Compound	Space group	Case	Method	Remark	Mean electron mass [m_e]
RbTlBi2O4	C2	-	DFT (PBE)	-	0.60
cubic K2SnCl6	Fm-3m	-	optB88-vdW	-	0.46
Ga2PAs	P3m1	-	DFT (LDA)	-	0.10
LaLuSc2O6	P-3m1	-	DFT (LDA)	-	0.91
HfTiO4	P4/nbm	-	DFT (PBEsol)	doubtful	3.16
Au<sub>3</sub>Na<sub>5</sub>O<sub>4</sub>	I4/mmm	-	DFT (PBE)	doubtful: the gap is so narrow that the bands may be inverted	0.37
antifluorite Na<sub>2</sub>Se	-	+2% (110) biaxial strain, out-of-plane dimension fixed	PBEsol+SOC	-	0.22
Cd6S5Se	Cm	-	DFT (PBE)	-	0.12
GeHf<sub>2</sub>O<sub>6</sub>	C222	-	DFT (r2SCAN)	-	0.61
YScIn2N4	Fmmm	-	GLLB-SC	-	0.22
Pb<sub>3</sub>STe<sub>2</sub>	I4/mmm	+1.6% (001) biaxial strain, out-of-plane dimension fixed	DFT (LDA)	-	0.15
Ag2GaAlO4	Pc	-	DFT (PBEsol)	-	0.29